formula, system, method, remark, result
"freestanding HfO₂ membrane with (101) faces and 6 cation layers, derived from the tetragonal P42/nmc polymorph", "indexed on a 3.6 × 3.6 × 5.2 Å cell, with 2 H2O taken up on each face, doped with 1 Al for Hf and 1 interstitial H per 45 Å² cell, dopants in the outermost cation layer at the face with the lower vacuum level before doping", LDA on r2SCAN+rVV10 geometries, not checked against measurements; the doped film is only metastable, solution energy (taking up corundum and H2O and giving off monoclinic HfO2) -0.306 eV per Al
unsupported 6-cation-layer (111) slab cleaved from ferroelectric o-ZrO₂ (Pca21), "P ∥ c, 1 × (OH⁻ at +P, H⁺ at −P), 2 Al_Zr + 1 V_O per 46 Å² cell, dopants in the +P surface cation layer", r2SCAN+rVV10, not checked against measurements; includes a lasting rearrangement of the host, solution energy (taking up corundum and giving off monoclinic ZrO2) 0.542 eV per Al